Computed values

F⁻-induced Si–O scission of Si(OH)3-OSi(NH2)3 (SiON cluster model) in water, 3 additional explicit water molecules, 1 M etchant, associative mechanism by LC-ωPBE-D3(BJ)/SMD//B3LYP-D4 (remark: this method missed its lab check) → Gibbs free energy of activation ΔG‡ at 25 °C for the greatest climb from the reactants or any previously reached minimum 67.3 kJ/mol, decadic logarithm of the Eyring–Polanyi rate per bond in s⁻¹ at 25 °C with etchant at 1 mol dm⁻³ 1.0
H transfer from adsorbed SiH3CH3 to the Mo/Si-terminated tetragonal MoSi2(110) surface to give SiH2CH3* and H* by harmonic transition-state theory on rev-vdW-DF2 (remark: this method missed its lab check on barriers; an earlier saddle may be higher) → log10 of the forward rate constant in s⁻¹ at 200 °C 12.7, log10 of the forward rate constant in s⁻¹ at 300 °C 12.7, log10 of the forward rate constant in s⁻¹ at 400 °C 12.8, log10(k_rev/s⁻¹) at 300 °C, per site at unit coverages 12.9, log10 of the reactive sticking coefficient at 300 °C 0.0
boron nitride (F-43m), C-on-N substitution neighboring a Si-on-B substitution, ground-state configuration in each charge state by r2SCAN meta-GGA (remark: not checked against measurements) → lowest eigenvalue of the elastic dipole tensor in charge state +1, with the Fermi level at the VBM (positive for lattice expansion) 16.9 eV, P_2 (principal elastic dipole components ordered P_1 ≤ P_2 ≤ P_3, positive = expansive), q = +1, E_F = E_VBM 22.9 eV, largest eigenvalue of the defect force-dipole tensor at charge +1, with the Fermi level at the valence band edge (positive when the defect expands the lattice) 22.9 eV
P/Ru(10-10), 1.4 phosphorus atoms per square nanometre, energetically most favourable site by rev-vdW-DF2 → largest host-lattice atomic displacement u_max 0.05 Å, lattice distortion energy of the host 0.07 eV
amorphous Ga-Zn oxide (Ga:Zn = 5:1), O atom (bonded to 3 Ga; 3.24 Å from the defect) at an O vacancy (charge 0; the missing O was bonded to 3 Ga; nearest metals Ga at 1.5 Å, Ga at 1.6 Å, Ga at 2.1 Å, Ga at 3.6 Å and Ga at 3.7 Å) by HSE06 on r2SCAN geometries (remark: such values missed their lab check; a learned potential made the glass) → C_Q(¹⁷O) 5.69 MHz
Si (Fd-3m), interstitial As at the perfect 60° dislocation, Burgers vector 1/2⟨110⟩, line along ⟨110⟩, glide plane (111), core structure: glide set, with a 5/7 ring and its core atoms paired along the line, one defect per 15.4 Å of line by HSE06 on r2SCAN geometries (remark: not checked against measurements) → ground-state charge of the core-segregated defect with E_F at the middle of the band gap 0.00 e, thermodynamically stable defect charge state in bulk, midgap Fermi level 0.00 e, charge transition level ε(+1/0) at the dislocation core, relative to the bulk VBM 0.54 eV, +3/0 charge-state transition energy in the bulk crystal, away from the dislocation, referenced to the bulk valence band edge 0.36 eV, 0/-1 charge-state transition energy in the bulk crystal, away from the dislocation, referenced to the bulk valence band edge 0.81 eV
hydroxylated monoclinic HfO2(001), with 7.6 bridging OH per nm², then modified (OH replaced by F: 0.9 per nm²), recoil ejection of Hf from the surface, kick along the outward normal to the Hf atom, which has 5 Hf-O and 1 Hf-F bonds to the surface and lies 1.75 Å below the highest atom, 1.06 nm² cell at 0 K, one trajectory after a recoil of 17.22 eV, the departing fragment being the kicked atoms with any ligands that hung on them, less any that have broken away by r2SCAN molecular dynamics (remark: may be off, as the trajectory didn't conserve energy well) → KE_⊥ of the departing fragment at 13.3 fs 14.49 eV, KE_⊥ of the departing fragment at 25.3 fs 11.60 eV, KE_⊥ of the departing fragment at 40.3 fs 8.93 eV, KE_⊥ of the departing fragment at 58.3 fs 6.91 eV, KE_⊥ of the departing fragment at 77.8 fs 4.70 eV, KE_⊥ of the departing fragment at 103.3 fs 3.13 eV
a-InGaZnO (In:Ga:Zn = 5:1:6), O atom (bonded to 3 In and 1 Zn; 2.91 Å from the defect) at an O vacancy with one H 3.3 Å away (charge -1; as H on metal; the missing O was bonded to 2 In and 2 Zn; the metals nearest to the vacant site are In at 1.6 Å, Zn at 1.8 Å, Zn at 2.0 Å, Zn at 2.3 Å and Zn at 3.6 Å) by r2SCAN meta-GGA (remark: such values missed their lab check; a learned potential made the glass; it may ionize in a larger cell; metals trap two of the electrons, and in HSE06 such forms are almost never as stable as charge +1) → C_Q(¹⁷O) -1.33 MHz, electric field gradient asymmetry parameter 0.58
Bi_4 cluster on the bare CoSi2(111) surface, Si-Co-Si trilayer termination, unreacted with the surface by r2SCAN+rVV10 (remark: this method missed its lab check; a larger cell may hold a lower, longer shape) → energy of the non-flat (heaped or upright) geometry referenced to the flat-lying geometry 1.07 eV
a-SiO2 slab carrying 1.4 free OH per nm² of surface, etch step (*O)2SiF2 + Cl2(g) → (*O)SiClF2 + *OCl (Cl2 breaking the Si-O back bond; once the site has reacted with 1 HF), Si site with initial bond lengths Si-F 1.58, 1.58 Å and Si-O 1.59, 1.61 Å, breaking the 1.61 Å bond, 1.45 nm² cell by r2SCAN+rVV10 (remark: one patch of a glass that a learned potential made; one site of one small amorphous model; the surface is metastable, as it has a lower form) → highest occupied level of the slab relative to the vacuum level before reaction -8.19 eV, pre-reaction lowest unoccupied energy level of the slab with respect to vacuum -2.19 eV
am-Al2O3 with a surface F concentration of 7.2 at./nm², intact adsorbed CO2, surface concentration Γ = 0.90 nm⁻² by r2SCAN on r2SCAN+rVV10 geometries (remark: one small patch, and a learned potential made the glass; the surface is metastable, as it has a lower form) → change in vacuum level on adsorption (after minus before) -0.57 eV
a shorted capacitor of tetragonal (P4mm) PbZr0.5Ti0.5O3 (001) between Al(001) electrodes, 16 cation planes thick, ending in (Zr,Ti)O2 below and PbO above, ordered alloy, fcc Al strained to fit the film, abrupt single-domain model, polarized toward the top interface, planes counted from the interface that the polarization points away from by r2SCAN+rVV10 (remark: not checked against measurements; an electrode reconstructed) → DOS(E_F) of cation plane 1 0.092 per eV per cation, DOS(E_F) of cation plane 2 0.0064 per eV per cation, DOS(E_F) of cation plane 3 0.094 per eV per cation, DOS(E_F) of cation plane 4 0.00065 per eV per cation, DOS(E_F) of cation plane 5 0.012 per eV per cation, DOS(E_F) of cation plane 6 3.6e-05 per eV per cation
solid Ti(C9H27Si4)(NMe2)3 (C9H27Si4 has SMILES C[Si](C)(C)[Si-]([Si](C)(C)C)[Si](C)(C)C), hypothetical R3c molecular crystal with 2 formula units in the primitive cell, packing taken from the Hf analog by r2SCAN+rVV10//rev-vdW-DF2 (remark: the same calculation in rev-vdW-DF2 missed its lab check on differences between like compounds) → electronic energy change on sublimation (no vibrational terms) 138.6 kJ/mol, enthalpy change on sublimation at 298 K 135.2 kJ/mol
amorphous In-Ga oxide (In:Ga = 2:1), O atom (neighbours Ga at 1.89 Å (which has 4 O), Ga at 1.94 Å (4 O), In at 2.39 Å (6 O); 3.24 Å from the defect) at an O vacancy (charge 0; the missing O was bonded to 1 In and 2 Ga; nearest metals In at 1.7 Å, Ga at 1.8 Å, Ga at 2.5 Å, Ga at 3.3 Å and In at 3.4 Å), 1 eV broadening, energy scale calibrated to ZnO's measured peak by LAK with a full core hole on r2SCAN geometries (remark: not checked against measurements; a learned potential made the glass; includes a lasting rearrangement of the glass) → cross section at the 1st of 3 maxima in the O K-edge NEXAFS spectrum 1.27 Mb, X-ray absorption cross-section σ at the 2nd of 3 O K-edge peaks 0.63 Mb, O K-edge XAS peak height (absolute cross section, 3rd of 3 peaks) 0.43 Mb
HF-mediated oxidation of the Si-H linkage of cluster Si(GeH3)3-H (SiGe model) by H2O2 in H2O, 3 extra explicit H2O, preassociated etchant at 1 mol/L, concerted oxidation by LC-ωPBE-D3(BJ)/SMD//B3LYP-D4 (remark: this method missed its lab check) → Gibbs free energy of activation ΔG‡ at 25 °C for the greatest climb from the reactants or any previously reached minimum 164.6 kJ/mol, decadic logarithm of the Eyring–Polanyi rate per bond in s⁻¹ at 25 °C with the pre-formed etchant complex at 1 mol dm⁻³ -16.1
MgO (Fm-3m), N on O's site next to Ti on Mg's site, in its lowest form at each charge by DD-r2SCAN (remark: the supercell may bias an open shell's anisotropy; not checked against measurements) → lowest eigenvalue of the elastic dipole tensor in charge state -1, with the Fermi level at the VBM (positive for lattice expansion) 8.7 eV, P_2 (principal elastic dipole components ordered P_1 ≤ P_2 ≤ P_3, positive = expansive), q = -1, E_F = E_VBM 9.3 eV, largest eigenvalue of the defect force-dipole tensor at charge -1, with the Fermi level at the valence band edge (positive when the defect expands the lattice) 10.9 eV
polar o-phase (Pca21) Hf0.5Zr0.5O2 (111) layer between two grounded Ir (111) contacts, 6 cation planes thick, ordered alloy, fcc Ir strained to fit the film, abrupt single-domain model, polarization counted from cubic fluorite, with 1/2 F added for each outermost cation at its top interface, polarized away from the top interface by r2SCAN+rVV10 (remark: not checked against measurements) → internal electric field along the film normal (positive along the polarization) -0.2 MV/cm
layered hexagonal (held flat) AlN with In on 16.7% of the cation sites and Gd on 16.7% of the cation sites, stress-free, one quasi-random Al32In8Gd8N48 cell by r2SCAN meta-GGA (remark: not checked against measurements) → lattice parameter a 3.480 Å, c-axis length 4.575 Å
gaseous NbF4(OiPr)⁺, doublet, cation of: tetrafluoro(isopropoxo)niobium by ωB97X-D3(BJ) (remark: the ion is at best metastable) → largest ∠F–Nb–O 173 °
amorphous In-Ga-Zn oxide (In:Ga:Zn = 1:4:1), O atom (bonded to 1 In, 1 Ga and 2 Zn; 2.92 Å from the defect) at an O vacancy holding two H (charge +2; as one H on metal and a hydroxyl; the missing O was bonded to 1 In, 1 Ga and 1 Zn; nearest metals Ga at 2.1 Å, Zn at 2.2 Å, In at 2.7 Å, Ga at 2.8 Å and Zn at 3.1 Å) by r2SCAN meta-GGA (remark: such values missed their lab check; a learned potential made the glass) → C_Q(¹⁷O) 1.77 MHz, electric field gradient asymmetry parameter 0.62
SiHC(CH3)(NCH3)2* → SiC(CH3)(NCH3)2* + H* on the Ni/Si-terminated NiSi(010) surface (lattice parameters b < a < c) by RPBE//rev-vdW-DF2 (remark: not checked against measurements; the surface itself rearranges; a pose that displaces a surface atom is lower) → ΔE of reaction with adsorbates at infinite separation -0.06 eV
the reaction Si2Cl6* → SiCl2SiCl3* + Cl* on Si-terminated IrSi(011) (axes b < a < c) precovered with 10.2 P per nm², 1.57 nm² cell by harmonic transition-state theory on r2SCAN+rVV10//rev-vdW-DF2 (remark: the same calculation in rev-vdW-DF2 missed its lab check on clean surfaces' barriers; the surface itself rearranges; the layer rearranges into a higher form than its reference, and a lower one may exist; an adsorbed state may be short-lived; the saddle has no imaginary mode on a rigid slab; DFT didn't follow the whole path) → log10(k_rev/s⁻¹) at 300 °C, per site at unit coverages 8.7
an adlayer of atomic F on Al/Cu-terminated η2-CuAl(001) (axes b < c < a), 1.23 nm² cell by r2SCAN+rVV10//rev-vdW-DF2 (remark: not checked against measurements; the surface itself rearranges; may be far too high, as forms that rebuild the surface were set aside) → mean formation energy per adsorbate at 8.1 per nm², against F2(g) -4.56 eV
gallium arsenide (F-43m), F interstitial at the As-core 30° Shockley partial dislocation, Burgers vector 1/6⟨112⟩, line along ⟨110⟩, glide plane (111), core structure: glide set, with its core atoms paired along the line, one defect per 16.0 Å of line by HSE06 on r2SCAN geometries (remark: the same calculation in r2SCAN missed its lab check in Si; includes the potential of a charged line, which depends on the cell) → binding energy to the dislocation (positive = attractive) at a Fermi level 0.12 eV above the VBM 0.95 eV, binding energy to the dislocation (positive = attractive) at a Fermi level 0.93 eV above the VBM 1.17 eV
Mo/Cu(2 ML)/Rh(111) (single adatom, pseudomorphic film) by transition-state theory on r2SCAN+rVV10 with PBEsol's prefactor (remark: not checked against measurements; the adatom is metastable, as it's lower once it enters or rearranges the surface; the program warned about an electronic state; functionals disagree on its spin; the slab's magnetism may be an artefact; the added element's arrangement is assumed; only a scale, as the barrier is under 3 kT) → jump rate per path along the easiest diffusion direction at 25 °C 4.2e+12 s⁻¹, jump rate per path along the easiest diffusion direction at 100 °C 4.6e+12 s⁻¹
germanium (Fd-3m), ordered alloy with aluminum at a site fraction x = 1/16 on the germanium sublattice, F-43m Ge15Al cell, zero net charge, [111] tensile loading, transverse and shear stresses relaxed by r2SCAN meta-GGA (remark: not checked against measurements; earlier instabilities weren't tested) → ideal tensile strength (first maximum of the true stress) 15.0 GPa, engineering tensile strain at peak stress 18.6 %, ideal tensile strength change (σ_alloy − σ_host)/σ_host 2.8 %
a-InGaZnO (In:Ga:Zn = 3:1:1), O atom (neighbours In at 2.04 Å (which has 4 O), In at 2.05 Å (6 O), In at 2.10 Å (5 O)), non-defective cell, melt-quench realization 6, spectrum broadened by 1 eV, photon energies calibrated using the experimental ZnO peak by r2SCAN with half a core hole (remark: not checked against measurements; a learned potential made the glass) → cross section at the 1st of 3 maxima in the O K-edge NEXAFS spectrum 1.24 Mb, X-ray absorption cross-section σ at the 2nd of 3 O K-edge peaks 1.04 Mb, O K-edge XAS peak height (absolute cross section, 3rd of 3 peaks) 0.44 Mb
SiCl4* dissociation into SiCl3* and Cl* on Si-terminated NbSi2(10-12) with 16.3 preadsorbed F atoms per nm², surface cell area 1.53 nm² by r2SCAN+rVV10//rev-vdW-DF2 (remark: the same calculation in rev-vdW-DF2 missed its lab check on clean surfaces' barriers; the layer has a lower arrangement that the search missed; the barrier may be too high, as the path starts above the reactants' lowest state; the surface itself rearranges; counts from the reactant's rearranged layer; the top may be too high, as its layer is in a higher form than the reactant's; may include a further rebuilding of the surface) → transition-state energy referenced to the vapor-phase reactant 3.17 eV, difference in gas-referenced transition-state energy between the covered and clean surfaces (covered − clean) 3.05 eV
amorphous InGaZnO4 of low density (4.75 g/cm³), O atom (bonded to 1 In, 1 Ga and 1 Zn; to 2 In, 1 Ga and 1 Zn without the defect; 2.19 Å from the defect) at an O vacancy (charge +2; the missing O was bonded to 1 In, 1 Ga and 2 Zn; nearest metals Zn at 1.9 Å, Ga at 2.2 Å, In at 2.6 Å, Zn at 2.7 Å and Zn at 3.0 Å) by r2SCAN meta-GGA (remark: such values missed their lab check; a learned potential made the glass; includes a lasting rearrangement of the glass) → C_Q(¹⁷O) 6.22 MHz, electric field gradient asymmetry parameter 0.14
gas-phase dissociative electron attachment e⁻ + BCl2(iPr-amd) → BCl(iPr-amd) + Cl⁻, iPr-amd: N,N'-diisopropylacetamidinato by PBE0-D3(BJ)//ωB97X-D3(BJ) (remark: not checked against measurements) → E_th (thermochemical, 0 K) 0.89 eV
CuAu-I ordered In0.5Ga0.5As, Si-on-In substitution neighboring a Ga vacancy, In and Ga in alternate (001) planes (the real alloy is mostly random), charge -2, atom: As with 1 Ga at 2.43 Å and 2 In at 2.59 to 2.60 Å, 2.2 Å from the defect by r2SCAN meta-GGA → As Bader charge q (ground state) -0.55 e, As Bader charge variation ΔQ with respect to the perfect lattice 0.14 e
formation of Ir* and F* from IrF* on the Ir(111) surface with N preadsorbed at an areal density of 3.9 nm⁻², surface cell area 1.03 nm² by rev-vdW-DF2 (remark: this method puts whole depositions too far uphill) → ΔE of reaction with adsorbates at infinite separation 1.09 eV